First-principles data

Calculations on Ca on Ga's site next to a vacancy of Ga in beta-Ga2O3 (space group C2/m) (on the Ga site with 4 O neighbours at a mean 1.84 Å and the Ga site with 6 O neighbours at a mean 2.00 Å, net spin 2 μB at charge +2 and 1 μB at charge +1, in a metastable form at charge +2 and +1) with HISS (remark: one charge is never the lowest (negative U); the same atoms are lower as another defect; may be a broken-symmetry spin state; the carrier changes its orbital on the way; the host also self-traps holes; such barriers missed their lab check, and real ones can be far lower) yield a classical capture barrier from the configuration-coordinate curves (hole capture at charge +1) of 0.10 eV and a Marcus capture barrier (hole capture at charge +1) of 0.10 eV. With r2SCAN, we obtain for interfacial Fe in the Cu(111)/Ta-TaN(0001) coincidence interface (Ta-terminated TaN, WC structure type) (solute on the most open Cu site, one per 0.66 nm², 4:3 cell match, 30° rotation, TaN strain -0.6% and -0.6%) (remark: not checked against measurements; an idealized interface, with no sites tried inside the TaN) a segregation energy from a substitutional site in bulk Cu (negative if bound) of -0.44 eV. With r2SCAN, we obtain for La at the Hf position next to Al at the Hf position (La_Hf–Al_Hf) in monoclinic hafnium oxide (space group P2₁/c, monoclinic) (charge -2, atom: Al with 6 O at 1.83 to 2.15 Å, part of the defect) a Bader charge of Al (ground state) of 2.52 e. Calculations on orthorhombic dimolybdenum carbide (space group Pbcn, orthorhombic) (ζ-Fe₂N structure, a < c < b, shear along [001] on (100), remaining stresses relaxed to zero) with r2SCAN yield a volume change (at 1.4% shear strain) of 0.0 %, a volume change (at 3.5% shear strain) of 0.1 %, a volume change (at 7% shear strain) of 0.2 %, a volume change (at 10.5% shear strain) of 0.5 %, a volume change (at 14% shear strain) of 0.8 % and a volume change (at 15.8% shear strain) of 1.0 %.